{"compound": "calcium titanate-type Al₂MgO₄", "method": "SCAN", "remark": "doubtful: it includes the strain energy of another functional's geometry", "heat of formation [eV/atom]": -3.27, "experimental value": "Al2MgO4 (spinel, Fd-3m): formation enthalpy -2299.1 kJ/mol (298.15 K, about 15% inversion)"}
{"compound": "CsRb3H4Se4", "space_group": "P1", "system": "-1% uniaxial strain along [100]", "method": "GGA-PBEsol", "lowest Γ-point phonon frequency excluding acoustic modes (imaginary reported as negative) [cm-1]": 21.84, "average ε∞": 3.217, "directionally averaged long-wavelength refractive index": 1.794}
{"compound": "Pb₅SeTe₄", "space_group": "C2/m", "system": "(010) plane strained biaxially by +2%", "method": "HSE", "average volume per atom [A^3/atom]": 34.4}
{"compound": "Al₉Pt₂Sr", "space_group": "P6/mmm", "method": "r²SCAN", "density of electronic states g(E) within roughly 0.4 eV on either side of the Fermi level [states/eV per atom]": 0.368}
{"compound": "Pd₂ScSb", "space_group": "I4/mmm", "method": "rev-vdW-DF2", "computed Eg [eV]": 0.00}
{"compound": "TiAl₂MgO₆", "space_group": "R3", "system": "-3.6% [0001] uniaxial strain, lateral dimensions fixed", "method": "evGW0@PBEsol", "computed minimum direct band gap [eV]": 6.536}
{"compound": "B2 AlIr", "space_group": "Pm3̄m", "system": "-2.25% [001] uniaxial strain, lateral dimensions fixed", "method": "HSE", "density of electronic states g(E) within roughly 0.2 eV on either side of the Fermi level [states/eV per atom]": 0.144, "strain energy Es [meV/atom]": 10.20, "uniaxial tensile stress (negative in compression) [GPa]": -11.07}
{"compound": "BiMgBaH", "space_group": "P3m1", "method": "DFT-LDA", "direction-averaged hole mass mh (harmonic mean) [m0]": 0.337}
{"compound": "MoNb₃CN₂", "space_group": "Imm2", "method": "r²SCAN", "a-axis lattice constant [angstrom]": 4.388, "b [angstrom]": 4.388, "lattice parameter c [angstrom]": 8.599, "calculated density [g/cm^3]": 8.319, "mean distance to the closest neighbouring atom [angstrom]": 2.144}
{"compound": "Ca2Cu4SeS3", "space_group": "Cm", "method": "HSE", "computed minimum direct band gap [eV]": 2.178}
{"compound": "CuIrHf", "space_group": "Cmcm", "system": "(010) plane strained biaxially by +1.6%", "method": "HSE12+SOC", "density of electronic states g(E) within roughly 0.2 eV on either side of the Fermi level [states/eV per atom]": 0.364, "strain energy Es [meV/atom]": 6.758, "average in-plane stress (tensile positive) [GPa]": 4.193}
{"compound": "MgNaRbO₂", "space_group": "C2/c", "method": "r²SCAN", "lowest Γ-point phonon frequency excluding acoustic modes (imaginary reported as negative) [cm-1]": 62.79, "average ε∞": 2.836, "directionally averaged long-wavelength refractive index": 1.684}